Calculated properties

An O atom (bonded to 2 In, 1 Ga and 1 Zn; 3.08 Å from the defect) at an O vacancy holding one H (charge +1; as H on metal; the missing O was bonded to 1 In, 1 Ga and 1 Zn; nearest metals In at 1.7 Å, Ga at 2.1 Å, Zn at 2.2 Å, Zn at 2.8 Å and Ga at 3.0 Å) in melt-quenched amorphous InGaZnO₄ (quench rate 3 K/ps) was studied in DFT (r2SCAN) (remark: not checked against measurements; a learned potential made the glass; without the cell's charged background, about 0.2 eV higher per unit of positive charge; with the core hole its sign may differ), where its initial-state chemical shift of the O 1s binding energy from its mean in the defect-free film equals 0.68 eV and its initial-state O 1s core-level binding energy shift relative to the same atom in the defect-free structure equals 0.30 eV.